DFT results

We ran DFT (r2SCAN) on MgScTi [P4/nmm] and found that its E_f is 0.03 eV per atom.